DFT results

1. N2H4 on the bare p(2×2)-reconstructed Si(100) surface with buckled dimers, molecular adsorption, coverage 0.85 nm⁻²: r²SCAN+rVV10 (remark: at best metastable, as a reacted form is lower in r2SCAN+rVV10) shortest N-Si bond length between adsorbate and surface 1.94 Å, maximum change in N–N bond length upon adsorption 0.028 Å, maximum adsorption-induced N–H bond length change 0.012 Å
2. tmeda adsorbed on Ni/Si-terminated NiSi(111), tmeda: tetramethylethylenediamine: rev-vdW-DF2 minimum adsorbate–surface N–Si distance 2.11 Å, maximum C-N bond length within the adsorbate 1.50 Å, C–C bond distance in the adsorbate 1.53 Å